{"formula": "Ru(0001) with 1 ML of H in fcc hollow sites", "case": "reaction BuSH → SBu* + H* (by S-H scission; BuSH = butanethiol), 1.01 nm² supercell", "xc": "r²SCAN+rVV10", "S–H separation at the saddle point for the bond that breaks [Å]": 1.86, "lower bound on the imaginary frequency of the transition state [cm^-1]": 343, "zero-point energy of the transition state less that of the separated reactants [eV]": -0.10}